DFT results

Calculations on Mn2TiGe (space group Fm-3m) with r2SCAN yield a magnetic moment at the Mn site of 3.16 μB, a magnetic moment at the Ti site of -1.19 μB and a magnetic moment at the Ge site of -0.05 μB.
With r2SCAN, we obtain for Hf3CuN (space group Cmcm) an absorptive part ε2 of the interband dielectric function averaged from 800 to 2500 nm of 25.
With r2SCAN, we obtain for CaNi4Ge2 (space group P42/mnm) a R(450 nm) of 54 %, a R(550 nm) of 56 %, a R(633 nm) of 61 % and a R(650 nm) of 62 %.
With r2SCAN, we obtain for MnCoAl12 (space group Amm2) a shear elastic modulus of 63.5 GPa, a modulus of elasticity in tension of 159 GPa, a lateral contraction ratio ν of 0.25, a ρ of 3.50 g/cc, a modulus of hydrostatic compression of 107 GPa and an A^U of 0.44.
With r2SCAN+rVV10, we obtain for Rb2Li2NpSe4 (space group C2/m) a zz component of the Rb electric-field-gradient tensor in its principal axis system of -2.08 ×10²¹ V/m², an EFG asymmetry parameter η at the Rb site of 0.00, a Rb quadrupolar coupling magnitude of 6.71 MHz, a highest Rb NQR frequency of 3.35 MHz, a zz component of the Li electric-field-gradient tensor in its principal axis system of -0.038 ×10²¹ V/m² and an EFG asymmetry parameter η at the Li site of 0.41.
Calculations on Ti2SiN (space group P63/mmc) with r2SCAN yield an average net Bader charge per Ti atom of 1.49 e, an average net Bader charge per Si atom of -1.13 e and an average net Bader charge per N atom of -1.85 e.
With r2SCAN, we obtain for Y4Mg3Co (space group P4/mmm) a volume per atom of 25.7 Å³/atom.
With r2SCAN, we obtain for TiPd2Pt (space group P4/mmm) a volume per atom of 14.8 Å³/atom.
With r2SCAN, we obtain for La2Rh3IrSi4 (space group P-4m2) a number of electrons in occupied 5d states per Ir atom of 8.0, a barycentre of the filled part of the Ir 5d band referenced to the Fermi energy of -3.73 eV, a number of electrons in occupied 3p states per Si atom of 2.7 and a barycentre of the filled part of the Si 3p band referenced to the Fermi energy of -3.91 eV.
With r2SCAN, we obtain for Pd2AgAu3 (space group P4/mmm) an ε′(633 nm) of -8.5 and an imaginary permittivity ε″ at 633 nm of 15.
Calculations on SrCaBi (space group P4/nmm) with r2SCAN+rVV10 yield an unscreened plasma energy of the conduction electrons of 1.35 eV, a smallest principal Drude plasma energy ħω_p of 1.14 eV, a position of the lowest plasmon resonance of 11.32 eV, a threshold photon energy ħω_ib for interband absorption of 0.65 eV, an absorptance averaged over the solar spectrum in the opaque limit of 66 % and a visible transmittance T_vis at a film thickness of 10 nm of 48 %.
Calculations on YSc2Ni4Si4 (space group Immm) with r2SCAN yield a zz component of the Y electric-field-gradient tensor in its principal axis system of 2.00 ×10²¹ V/m², an EFG asymmetry parameter η at the Y site of 0.20, a zz component of the Sc electric-field-gradient tensor in its principal axis system of -1.34 ×10²¹ V/m², an EFG asymmetry parameter η at the Sc site of 0.87, a Sc quadrupolar coupling magnitude of 7.13 MHz and a highest Sc NQR frequency of 1.40 MHz.
With r2SCAN+U shifted to the HSE06 gap, we obtain for KCe2Cl6 (space group C2/c) a zero-frequency electronic refractive index of 1.94, an ε_inf of 3.76, a n at 589 nm of 1.45, a double refraction at long wavelengths of 0.674, a double refraction for 589 nm light of 0.712 and a direct optical absorption onset E_onset at 1 μm⁻¹ of 1.26 eV.
With r2SCAN, we obtain for Ru2ZrGa (space group P4/mmm) an imaginary part of the interband dielectric function at 0.5 eV of 35, an imaginary part of the interband dielectric function at 0.75 eV of 19, an imaginary part of the interband dielectric function at 1 eV of 7.6, an imaginary part of the interband dielectric function at 1.25 eV of 10, an imaginary part of the interband dielectric function at 1.5 eV of 13 and an imaginary part of the interband dielectric function at 2 eV of 13.
Calculations on RbBiIF3 (space group C2/m) with r2SCAN yield a distance between the nearest bismuth and fluorine atoms of 2.08 Å, a distance between the nearest rubidium and fluorine atoms of 2.77 Å and a distance between the nearest iodine and fluorine atoms of 3.50 Å.
Calculations on BaCuIrO5 (space group P-1) with HSE06 yield a calculated Eg of 0.86 eV.
With r2SCAN, we obtain for AlTi3S6 (space group C2/c) a volume per atom of 17.9 Å³/atom.
With r2SCAN, we obtain for Sr3CaAu6Sn4 (space group R-3m) an average atomic basin volume of strontium from Bader analysis of 18.7 Å^3, an average atomic basin volume of calcium from Bader analysis of 12.4 Å^3, an average atomic basin volume of gold from Bader analysis of 28.6 Å^3 and an average atomic basin volume of tin from Bader analysis of 26.2 Å^3.
Calculations on La2PdPt3As4 (space group P-4m2) with r2SCAN yield a volume per atom of 19.8 Å³/atom.
With r2SCAN, we obtain for hafnium sulfate (space group Pnma) a Pugh ratio (K/G) of 1.93, a longitudinal sound velocity of 5.54 km/s, a transverse sound velocity of 3.07 km/s, an average sound velocity of 3.42 km/s, a Debye characteristic temperature of 449 K and a minimum lattice thermal conductivity κ_min of 1.3 W/m-K.
With r2SCAN+rVV10, we obtain for C16H12Cl2N4Zn (space group P-1) a me* (DOS) of 3.9 mₑ, an effective density of states for electrons at T = 300 K of 1.9e+20 cm⁻³, an energy separation to the next conduction band of 0.14 eV, a hole eff. mass of 8.0 mₑ, a valence-band density-of-states effective mass of 9.0 mₑ and a 300 K effective density of valence-band states NV of 6.8e+20 cm⁻³.
Calculations on La2Ag3GaAl4 (space group P-4m2) with r2SCAN yield an intraband plasma frequency of 4.61 eV, a root mean square (RMS) electron velocity on the Fermi surface of 6.58 ×10⁵ m/s, a ρ0λ product of 15.9 ×10⁻¹⁶ Ω m², a min. plasma freq. of 3.62 eV, a largest principal plasma frequency of 5.03 eV and a figure of merit ρλ along the optimal transport axis of 13.3 ×10⁻¹⁶ Ω m².
With r2SCAN, we obtain for HfTaMoIr (space group F-43m) a volume-normalized absorption cross section of a small nanosphere in water (400–700 nm) of 7.2 μm²/μm³ and a volume-normalized absorption cross section of a small nanosphere in water (700–1350 nm) of 3.1 μm²/μm³.
Experimentally, As2S3 (amorphous) has an optical gap of 2.32 eV (300 K, liquid quenched). Calculations on arsenic trisulfide (space group C2/m) with HSE06 yield a calculated Eg of 1.43 eV.